[DFT-r2SCAN] V3Mn2Fe in P4/mmm, #123: small-sphere absorption in water over the 400–700 nm range = 10 μm²/μm³, small-sphere absorption in water over the 700–1350 nm range = 6.2 μm²/μm³
[r2SCAN+U+rVV10] manganese(IV) chloride (MnCl4) in P2/c, #13: net magnetization = 0.60 μB/atom